DFT results

Q: What does r²SCAN give for the (001) surface plane of K2U3O8(IO3)4 in P-1 (terminated by OI (out of O3I) over 2 O (out of O3I) and I)?
A: The tensile surface stress τ averaged over in-plane directions is -0.1 N/m.

Task: estimate the r²SCAN result for the (10-1) surface plane of K4Na2Si6O15 in C2/c (terminated by Na over O).
Answer: tensile surface stress τ averaged over in-plane directions 0.9 N/m

Q: What does r²SCAN give for the (0001) surface of Mn2Co4GaSi in R-3m (ending in half a plane of Ga over Co)?
A: The tensile surface stress τ averaged over in-plane directions is 1.2 N/m.

Q: What does r²SCAN give for the (100) surface plane of Mn5Co6Ga in Cmmm (terminated by Mn5Co6Ga over Mn5Co6Ga)?
A: The tensile surface stress τ averaged over in-plane directions is -1.0 N/m.

Q: What does r²SCAN give for the (100) surface plane of Mo2FeB2 in P4/mbm (terminated by a half-occupied layer of Fe over B)?
A: The tensile surface stress τ averaged over in-plane directions is 2.7 N/m.

Task: estimate the r2SCAN+rVV10 result for the (10-10) surface plane of CoSc7I12 in R-3 (terminated by I over I, I (out of ScI), Sc (out of ScI), I, Sc, I, I, Sc and CoSc).
Answer: tensile surface stress τ averaged over in-plane directions 0.0 N/m

Task: estimate the r²SCAN result for the (001) surface plane of CaNiIn2 in Cmcm (terminated by In over CaNi).
Answer: tensile surface stress τ averaged over in-plane directions 0.8 N/m

Q: What does r²SCAN give for the (110) surface of Mg2C3 in Pnnm (ending in Mg over C)?
A: The tensile surface stress τ averaged over in-plane directions is 0.2 N/m.